At the r²SCAN level, the Ca-Y-Sc compound CaY$_2$Sc (R3m) shows a hyperbolic bandwidth of 0.00 eV and a mean imaginary dielectric constant ε₂ due to interband transitions at wavelengths of 800 to 2500 nm of 34.
At the r2SCAN+rVV10 level, NdAl3Br12 (P3121) shows a formation energy from the elements of -1.47 eV/atom.
According to r2SCAN+U, Sr$_4$NbVO$_8$ (strontium niobium vanadium oxide) (Cmmm) has a net spin moment of 0.00 μ_B/atom.
At the r²SCAN level, trippkeite As$_2$CuO$_4$ shows an EFG tensor eigenvalue V$_{zz}$ for Cu of -12.8 ×10²¹ V/m², an EFG asymmetry parameter η at the Cu site of 0.11, a magnitude of C$_Q$(Cu) of 68.0 MHz, a highest nuclear quadrupole resonance frequency of copper of 34.1 MHz, an EFG tensor eigenvalue V$_{zz}$ for As of -26.6 ×10²¹ V/m² and an EFG asymmetry parameter η at the As site of 0.01.
At the r²SCAN level, the Ag-Al compound Ag$_5$Al$_3$ (Pmm2) shows a calculated VBM–CBM gap of 0.00 eV.
At the r2SCAN+rVV10 level, La$_2$ThSe$_5$ (lanthanum thorium selenide) (Pnma) shows a formation energy from the elements of -2.28 eV/atom.
According to r²SCAN, the In-Ga-Sn compound InGa$_2$Sn$_2$ (P4/mbm) has a D$_{calc}$ of 6.80 g/cm3.
At the r²SCAN level, the Ti-Ta-Fe compound Ti$_3$TaFe (C2/m) shows an EFG tensor eigenvalue V$_{zz}$ for Ta of 7.90 ×10²¹ V/m², an EFG asymmetry parameter η at the Ta site of 0.62, a magnitude of C$_Q$(Ta) of 605 MHz, a highest nuclear quadrupole resonance frequency of tantalum of 124 MHz, an EFG tensor eigenvalue V$_{zz}$ for Fe of 0.88 ×10²¹ V/m² and an EFG asymmetry parameter η at the Fe site of 0.91.